Calculated properties

The Cl-F pair (Cl_C–F_i) in 4H-carborundum (4H polytype, charge +1, spin 1/2, on the hexagonal site of C, about C1 symmetry, nucleus: F with 1 Si at 1.75 Å, part of the defect, 2.81 Å from the atom with the most spin) was studied in HSE06 (remark: in a test radical the isotropic part was over 25% off the all-electron value), where its ¹⁹F principal hyperfine coupling constant (smallest in magnitude) equals 1.86 MHz, its intermediate-magnitude principal value of the ¹⁹F hyperfine tensor equals -2.50 MHz, its ¹⁹F principal hyperfine coupling constant (largest in magnitude) equals -4.15 MHz and its core contribution to the ¹⁹F Fermi-contact hyperfine coupling equals -0.36 MHz. The F-Mn pair (F_N–Mn_Ga) in wurtzite gallium mononitride (charge +2, spin 2, about Cs symmetry, nucleus: F with 3 Ga at 2.17 to 2.22 Å and 1 Mn at 2.29 Å, part of the defect, 2.29 Å from the atom with the most spin) was studied in HSE06 (remark: in a test radical the isotropic part was over 25% off the all-electron value), where its ¹⁹F principal hyperfine coupling constant (smallest in magnitude) equals 57.0 MHz, its intermediate-magnitude principal value of the ¹⁹F hyperfine tensor equals 61.1 MHz, its ¹⁹F principal hyperfine coupling constant (largest in magnitude) equals 100 MHz and its core contribution to the ¹⁹F Fermi-contact hyperfine coupling equals -8.76 MHz.